Computed values

HSE06 predicts that Hf₂TiGeO₈ (P2, no. 3) has a calculated widest gap in the density of states around EF of 4.837 eV and a calculated occupied-unoccupied gap of 4.837 eV.
HSE06 predicts that Ag substituting for Pt (site 3 of 5) in Mg3Pt12Bi (P4/mmm) (1 in 24) has a substitution energy E_sub of 0.62 eV.
PET-OMAD-S (machine-learned potential) gives Si substituting for In in HfPdAgIn (F-43m) (1 in 8) a substitution energy E_sub of 0.32 eV.
HSE06 predicts that the (100) surface of Ni₆GeTe₂ (I4mm, no. 107) (5.5 Å thick film) has a work function φ of 4.67 eV.
revM06 predicts that ordered Mg₀.₁₂₅Cd₀.₈₇₅S (P3m1, no. 156) has a calculated widest gap in the density of states around EF of 3.800 eV and a calculated occupied-unoccupied gap of 3.800 eV.
r²SCAN predicts that Rh substituting for Ge (site 2 of 2) in hexagonal FeGe (P6/mmm) (1 in 18) (remark: doubtful: it includes the strain energy of another functional's geometry) has a substitution energy E_sub of 0.24 eV.
HISS gives the (110) surface of CuAsTe₃ (Cmc2₁, no. 36) (12.4 Å thick film) an E_vac − E_CBM of 4.18 eV.
r²SCAN gives the (100) surface of CeRh₂Ge₂ (I4/mmm, no. 139) (4.1 Å thick film) a calculated band gap of 0.00 eV.
r²SCAN predicts that Ir₄Rh₄Ni (I4/mmm, no. 139) has an a of 8.044 Å, a c of 3.784 Å, a calculated density of 16.80 g/cm3, an average nearest-neighbor distance of 2.660 Å and a separation of the closest pair of atoms of 2.655 Å.
HSE06 gives Si on the C site (Si(C)) (5-fold site) in Mg₂C₃ (magnesium sesquicarbide) (C2/m, no. 12) (1 out of 36) a substitution energy E_sub of 2.35 eV.
vdW-DF3-opt1 gives the (110) surface of Mg₂Rh (Cmcm, no. 63) (12.4 Å thick film) (remark: doubtful: it includes the strain energy of another functional's geometry) a γ_surf of 1.48 J m-2.
PBEsol gives a (001) film of CsAuTe (about 14 Å thick, with Rb for the outermost Cs) an average nearest-neighbor distance of 2.962 Å, a vertical height h between the lowest and highest atoms of 11.59 Å and a shortest interatomic distance between a substituted site and the remainder of the film of 3.609 Å.
PBEsol gives a neutral H interstitial in LaCuGa (P31m) (27-atom cell) an average DOS within approximately ±0.4 eV of the Fermi level of 0.536 states/eV per atom.
DD-r2SCANH gives Cu on the Ge site (Cu(Ge)) in thortveitite-type scandium pyrogermanate (dopant: Cu, 25%) a calculated widest gap in the density of states around EF of 3.834 eV, a calculated occupied-unoccupied gap of 3.046 eV, a net spin magnetisation per cell of 3 Bohr magnetons and a largest atomic spin magnetic moment of 1.173 Bohr magnetons.
r2SCAN-L gives the (100) surface of Mg2CdZn2Se5 (I-4m2) (4.1 Å film) an E_vac − E_CBM of 3.37 eV.
PBEsol predicts that neutral Mn on the Mo site (Mn(Mo)) (site 1 of 3) in Nb₆Mo₅Mn (Immm, no. 71) (24-atom host supercell) has an average DOS within approximately ±0.4 eV of the Fermi level of 0.678 states/eV per atom.
PBEsol gives a neutral Zr monovacancy (V(Zr)) in Hf₂ZrC₃ (C2/m, no. 12) (24-atom host supercell) an average DOS within approximately ±0.4 eV of the Fermi level of 0.328 states/eV per atom.
PBEsol predicts that Rb2TiBr4I2 (C2/m) (remark: doubtful) has an effective mass of electrons of 1.60 m_e.
HSE06 predicts that the (100) surface of ordered GaAs₀.₅Sb₀.₅ (Pmn2₁, no. 31) (10.4 Å thick film) has an E_vac − E_CBM of 3.88 eV.
r²SCAN gives Zr substituting for Sr in SrCr2P2 (I4/mmm) (1 in 5) an average DOS within approximately ±0.4 eV of the Fermi level of 0.586 states/eV per atom, a net spin magnetisation per cell of 0.000 Bohr magnetons and a largest atomic spin magnetic moment of 2.956 Bohr magnetons.
PBEsol predicts that Ti₅V₃Al₂N₆ (P3m1, no. 156) has a formation enthalpy of -1.42 eV atom⁻¹.
PBEsol gives the (11-20) surface of Ga4AlN2As3 (R3m) (3.7 Å film) an average nearest-neighbor distance of 2.112 Å, a separation of the film's two opposite outermost atomic planes of 2.931 Å and a separation of the closest pair of atoms of 1.809 Å.
r²SCAN predicts that HfZr₂Ru₃ (P3̄m1, no. 164) has an a of 4.592 Å, a c of 11.26 Å, a calculated density of 10.72 g/cm3, an average nearest-neighbor distance of 2.807 Å and a separation of the closest pair of atoms of 2.801 Å.
HSE12 predicts that the (010) surface of KCN (potassium cyanide) (Cc, no. 9) (4.4 Å thick film) has an E_vac − E_CBM of 0.62 eV.